compound  system  theory  remark  result
hydroxylated (0001) surface of α-Al2O3 with a bridging OH density of 15.3 nm⁻²  C atom (in C3H8AlO2; bonded to H, O and 2 C) of the adsorbed product of the step O-AlMe(OiPr)* + H2O → O-Al(OH)(OiPr)* + CH4 (earlier: AlMe2(OiPr) monomer binds at O-H and loses Me as CH4), adsorbed at an areal density of 0.73/nm²  r2SCAN ΔSCF on r2SCAN+rVV10 geometries  its lab check passed, but had no case like this; the product may have lower forms  C 1s core ionization energy (relative to the vacuum level of the surface with no adsorbate, calibrated using one experimental peak) 290.52 eV
CH3-terminated amorphous SiO2 (4.1 Si-CH3 nm⁻²)  C atom (in a molecule with no bond to the surface; bonded to 3 H and N; one of 6 alike) of intact adsorbed HfCp(NMe2)3, adsorbed at an areal density of 0.69/nm²  PBEsol ΔSCF on r2SCAN+rVV10 geometries  its lab check passed, but had no case like this; one small patch, and a learned potential made the glass  C 1s core ionization energy (relative to the vacuum level of the surface with no adsorbate, calibrated using one experimental peak) 289.83 eV
clean Mo(110) surface  C atom (bonded to 2 C and N, and to Mo of the surface; C-C 1.41 to 1.45 Å, C-N 1.43 Å, C-surface Mo 2.47 Å) of intact adsorbed benzotriazole, adsorbed at an areal density of 0.89/nm²  r2SCAN ΔSCF on r2SCAN+rVV10 geometries  its lab check passed, but had no case like this  binding energy of the C 1s photoemission line (zero at the Fermi level, calibrated using one measured line) 285.72 eV
clean Ru(0001) surface  C atom (bonded to H, O and 2 C) of intact adsorbed AlMe2(OiPr), adsorbed at an areal density of 0.99/nm²  r2SCAN ΔSCF on r2SCAN+rVV10 geometries  its lab check passed, but had no case like this; at best metastable, as a reacted form is lower  binding energy of the C 1s photoemission line (zero at the Fermi level, calibrated using one measured line) 286.12 eV
hydroxyl-covered monoclinic HfO2(-111) with OH densities of 2.3 nm⁻² (terminal) and 2.3 nm⁻² (bridging)  C atom (in C6H18HfN3O3; bonded to 2 H, N and O) of the adsorbed product of the step O-Hf(NMe2)3* + O3 → O-Hf(NMe2)2(NMeCH2-OOOH)* (earlier: Hf(NMe2)4 binds at O-H and loses NMe2 as HNMe2), adsorbed at an areal density of 0.76/nm²  r2SCAN ΔSCF on r2SCAN+rVV10 geometries  its lab check passed, but had no case like this; the product may have lower forms  C 1s core ionization energy (relative to the vacuum level of the surface with no adsorbate, calibrated using one experimental peak) 291.74 eV